AgGaSnS4 (silver gallium tin sulfide) (I-4) by r2SCAN+rVV10 → me* in the ab plane 0.25 mₑ, electron effective mass along c 0.32 mₑ
C18H16ClN3O2 (P-1) by r2SCAN+rVV10 → electron effective mass along c 4.8 mₑ, me* at 14° from b 17 mₑ, electron effective mass at 7° from the normal to the bc plane 29 mₑ
CaTiO3 (calcium titanium oxide) (P4mm) by r2SCAN → me* in the ab plane 0.50 mₑ, electron effective mass along c 9.9 mₑ
C20H11Br2NO2 (P-1) by r2SCAN+rVV10 → me* at 8° from b 3.0 mₑ, electron effective mass at 8° from the normal to the bc plane 9.9 mₑ
IrRuBa3LiO9 (P63mc) by r2SCAN → me* in the ab plane 2.0 mₑ, electron effective mass along c 4.3 mₑ
FeGaF5 (iron gallium fluoride) (Immm) by r2SCAN+U → me* along a 0.48 mₑ, electron effective mass along [010] 0.50 mₑ, electron effective mass along c 0.57 mₑ
K3NaVBr6 (potassium sodium vanadium bromide) (R-3m) by r2SCAN+U+rVV10 → me* in the ab plane 0.44 mₑ, electron effective mass along c 0.46 mₑ
Na3MgCo2O6 (C2) by r2SCAN+U → conduction-band effective mass at 2° from [101] 3.3 mₑ, electron effective mass along [010] 9.7 mₑ, conduction-band effective mass at 7° from [10−1] 20 mₑ